Computed values

CH3CH2CH2CH adsorbed on the (110) facet of Al3Ti with Al as the terminating layer
functional: RPBE//rev-vdW-DF2
remark: the same calculation in rev-vdW-DF2 missed its lab check
formation energy ΔEf with respect to gaseous CH4 and H2: 3.90 eV

gaseous Ir(MeCp)(C4H6), name: (butadiene)(methylcyclopentadienyl)iridium
functional: ωB97X-D3(BJ)
zero-point energy: 5.523 eV

the reaction N(CH3)2* → CH3NCH2* + H* on Al-terminated RuAl(100)
functional: rev-vdW-DF2
remark: not checked against measurements
reaction energy with each species adsorbed separately: 0.45 eV

4-formula-unit SrTiO3 perovskite supercell with 1 Hf substituted for Ti, (001) epilayer with +3% biaxial strain, sp. gr. P2, pseudocubic a ≤ b
functional: PBEsol on r2SCAN+rVV10 geometries
remark: not checked against measurements; for one orientation of the dopants
avg. Sr Born effective charge (BEC, aa component): 2.59 e
average Sr Born charge Z* parallel to b: 2.59 e
Born effective charge along c averaged over all Sr ions: 2.47 e
avg. Hf Born effective charge (BEC, aa component): 6.24 e
average Hf Born charge Z* parallel to b: 6.24 e
Born effective charge along c averaged over all Hf ions: 6.36 e